Calculated properties

DFT-PBE predicts that M'-type YTaO4 (uniaxially strained by -0.8% along [100]) has a longest distance from O to its first shell of neighbours of 1.997 Å and a mean transverse strain of 0.288 %.
BLYP+U predicts that MgMnF4 (Cmmm) (remark: doubtful) has a hole mass (harmonic mean over directions) of 3.711 m_e.